First-principles data

bare Si(100) p(2x2) slab with tilted dimers, one impact of a neutral 5 eV F atom, incident along the normal, on a line that passes 1.79 Å from Si at the top and 0.84 Å from Si 1.4 Å below the top, slab at 0 K, at the moment of the greatest force on the projectile | r2SCAN meta-GGA (remark: not checked against measurements; one trajectory, not a mean) | potential energy (relative to the slab at rest and the projectile far away) -0.84 eV
gaseous GaHEt2, name: diethylhydridogallium | ωB97M-V without VV10//ωB97X-D3(BJ) | dipole moment 0.64 D
N$_{2}$H$_{4}$(ads) → 2 NH$_{2}$(ads) on Ru(0001) with 11.8 preadsorbed O atoms per nm², slab cell with a surface area of 1.02 nm² | RPBE//rev-vdW-DF2 (remark: the layer rearranges into a higher form than its reference, and a lower one may exist) | activation barrier from the adsorbed reactant 1.22 eV | reverse activation barrier from the separately adsorbed products 1.74 eV | energy of the transition state less that on the clean surface, both relative to the gas 1.12 eV
monoclinic HfO$_{2}$(001) (aminated, bridging NH$_{2}$: 3.8 nm⁻², bridging OH: 3.8 nm⁻²), reaction O-H* + SiMe3(NMe2) → O-SiMe3* + HNMe2 (SiMe3(NMe2) = (dimethylamino)trimethylsilane), in-plane cell area 1.06 nm² | optB88-vdW//r2SCAN+rVV10 (remark: r2SCAN+rVV10 missed its lab check on barriers; a lower path may exist; the slab has a lower form) | activation barrier (from the adsorbed state) 2.06 eV | transition-state energy (relative to the separated reactants) 1.25 eV
gaseous AlMe2(nBu)⁺, doublet, cation of: butyldimethylaluminium | ωB97X-D3(BJ) | Hirshfeld charge on the Al atom 0.62 e | Hirshfeld charge on each methyl ligand -0.07 e | Hirshfeld charge on the butyl ligand 0.53 e | Hirshfeld spin population on the Al atom 0.13 | Hirshfeld spin population on each methyl ligand 0.05 | Hirshfeld spin population on the butyl ligand 0.77
the gas-phase reaction [Sr(NEtMe)2]2 → 2 Sr(NEtMe)2 | ωB97M-V//PBE0-D3(BJ) (remark: not checked against measurements) | dissociation enthalpy at 298 K 249.6 kJ/mol | Gibbs energy of reaction at 298 K and 1 bar 190 kJ/mol | Gibbs energy of reaction at 500 K and 1 bar 150 kJ/mol | Gibbs energy of reaction at 700 K and 1 bar 110 kJ/mol
amorphous Ta2O5 with 4.7 OH per nm², carrying the product of Mo(CO)6 → Mo(CO)5* + CO, reaction Mo(CO)5* + H2 → Mo(CO)5(H2) (which leaves the surface), 1.27 nm² cell, gas at 10 Pa | transition-state theory on optB88-vdW//r2SCAN+rVV10 (remark: not checked against measurements; one patch of a glass that a learned potential made; the slab has a lower form) | Arrhenius activation energy of the reaction from the adsorbed state (250 °C) 0.75 eV | log10 of the rate constant of the reaction from the adsorbed state in s⁻¹ (250 °C) 5.5 | log10 of the reverse rate constant in s⁻¹ (250 °C) 10.2 | Arrhenius activation energy of desorption of the gaseous product (250 °C) 0.70 eV | log10 of the rate constant of desorption of the gaseous product in s⁻¹ (250 °C) 11.4 | log10 of the reaction probability per collision (250 °C) -6.5
bare copper(111), reaction Hf(OtBu)4 → Hf(OtBu)3* + OtBu* (Hf(OtBu)4 = tetrakis(tert-butoxo)hafnium) at a full inhibitor layer of pyridine (bound by pyridine → C5H4N* + ½ H2; 4.7 per nm²), A = 1.48 nm², P = 10 Pa | transition-state theory on r2SCAN+rVV10 (remark: not checked against measurements; a surface atom is drawn up, over an unknown barrier; from a constrained structure, not a true saddle; with estimated vibrations) | log10 of the prefactor of the reaction from the adsorbed state in s⁻¹ (250 °C) 12.7 | log10 of the rate constant of the reaction from the adsorbed state in s⁻¹ (250 °C) -28.7
gaseous ZrH2Cl, name: chlorodihydridozirconium | ωB97M-V//ωB97X-D3(BJ) (remark: a structure keeps a stray imaginary mode) | change in the cation's energy on relaxing from the neutral's geometry -0.46 eV
A-type lanthanum(III) oxide, vacancy–hydrogen defect pair (V$_{O}$–H$_{i}$), charge -2, spin 3/2, on the O site with 4 La at a mean 2.39 Å, about C3v symmetry, nucleus: La with 6 O at 2.41 to 2.78 Å, with the most spin | PBEsol on HSE06 geometries (remark: the ground state is unsure) | net spin on the atom (in its Voronoi cell) 0.424 electrons
bare tungsten(110), reaction HfCp(NMe2)3 → Hf(C5H5)(NMe2)2* + NMe2* (HfCp(NMe2)3 = (cyclopentadienyl)tris(dimethylamido)hafnium) at a full inhibitor layer of bis(dimethylamino)dimethylsilane (bound by SiMe2(NMe2)2 → SiC4H12N* + C2H6N*; 1.3 per nm²), in-plane cell area 1.48 nm² | rev-vdW-DF2//r2SCAN+rVV10 (remark: not checked against measurements; an unconfirmed saddle; the inhibitors move aside, over an unknown barrier) | transition-state energy (relative to the separated reactants) 2.33 eV | activation barrier (from the adsorbed state) 2.95 eV | shift of the transition-state energy by the inhibitor (inhibited less uninhibited surface, each at its best site) 4.71 eV
adsorbed Ta[N(CH$_{3}$)$_{2}$]2 on the aluminum-terminated (110) surface of Al$_{3}$Ta | rev-vdW-DF2 (remark: this method missed its lab check) | formation energy (against Ta(s), CH4(g), NH3(g) and H2(g)) 2.71 eV
the transition state of the gas-phase oxygen transfer CuCl + N2O → CuOCl + N2, singlet path | ωB97X-D3(BJ) (remark: spin-contaminated) | magnitude of the imaginary frequency 707 cm-1 | Cu-N distance (additional bond between the two reactants) 2.04 Å | Cu-N Mayer bond order (additional bond between the two reactants) 0.39 | total Hirshfeld charge on the first reactant's atoms 0.18 e | magnitude of the net spin population on the first reactant's atoms 0.56
CH$_{3}$/RuAl(110), clean surface, undissociated, 1.00 molecules/nm² | vdW-DF2 | shortest bond from adsorbate C to surface Ru 2.46 Å
N_O defect in amorphous Ga$_{2}$O$_{3}$, O site, first coordination shell in the undefected structure: 3 Ga at 1.81, 1.89, 1.90 Å | r2SCAN meta-GGA (remark: a learned potential made the glass; not checked against measurements, and a related check on crystals missed; a single hole may be bound too weakly; one site in one model) | transition level below conduction band (+1/0) 1.26 eV | transition level below conduction band (0/-1) 1.03 eV | transition level above valence band (+1/0) 1.24 eV | transition level above valence band (0/-1) 1.48 eV
gas-phase dissociative ionization e⁻ + GaH(NEtMe) → Ga(NEtMe)⁺ + H + 2 e⁻ | r2SCAN-D4//ωB97X-D3(BJ) (remark: not checked against measurements) | thermochemical threshold energy at 0 K 8.69 eV
gaseous WEtF5⁻, doublet, anion of: ethylpentafluorotungsten | ωB97X-D3(BJ) | largest F-W-F angle 177 degrees
gaseous trimethylgallium (GaMe3), Ga atom (bonded to 3 C), isolated molecule | PBEsol ΔSCF on r2SCAN+rVV10 geometries (remark: its lab check passed, but lacked some of these elements; its calibration, in a metal, may not carry over) | core-level Ga 2p3/2 binding energy (from the vacuum level, calibrated to one measured line) 1123.07 eV
molybdenum tetrachloride (MoCl$_{4}$) (#162) | rev-vdW-DF2 (remark: has imaginary modes; open d shells are described poorly without a U) | volume 23 Å³/atom
clean (001)-oriented C54 TiSi$_{2}$ surface, surface Ti atom (bonded to 6 Si, and to 2 O of the adsorbate; 0.1 Å above the adsorbate-free surface's top heavy atom) beside intact adsorbed RuO4, adsorption density 0.64 nm⁻² | r2SCAN ΔSCF on r2SCAN+rVV10 geometries (remark: its lab check passed, but had no case like this; the thin slab distorts; the surface is metastable, as it has a lower form; partly dissociated, with a bond stretched by over 18%; its calibration, in a metal, may not carry over; at best metastable, as a reacted form is lower; a bond of the surface opens) | core-level Ti 2p3/2 binding energy (from the Fermi level, calibrated to one measured line) 454.37 eV
Ge on In's site beside a vacancy of Se in free-standing monolayer InSe | HSE06 hybrid DFT (remark: the defect holds the carrier little better than the perfect sheet does; such values missed their lab check) | transition level above valence band (+2/+1) -0.43 eV | transition level below conduction band (+2/+1) 2.69 eV | transition level relative to the vacuum level (+2/+1) -6.86 eV
Hf$_{0.5}$Zr$_{0.5}$O$_{2}$:Ba (Pca2₁, 3.12% cation-site substitution, 1.56% of O sites vacant for charge balance), (001)-oriented film at -3% biaxial strain, single Zr$_{16}$Hf$_{15}$BaO$_{63}$ special quasirandom structure | r2SCAN+rVV10 | density 8.436 g/cm³ | effective polar phonon frequency 326 cm-1
the reaction AlH(CH3)2Cl* → AlH(CH3)2* + Cl* on Al-terminated Al3Ti(110) | rev-vdW-DF2 (remark: this method puts whole depositions too far uphill) | reaction energy (each species adsorbed separately) 0.12 eV
gas-phase dissociative ionization e⁻ + InF3(PMe3) → InF2(PMe3)⁺ + F + 2 e⁻ | PBE0-D3(BJ)//ωB97X-D3(BJ) (remark: not checked against measurements) | thermochemical threshold energy at 0 K 11.23 eV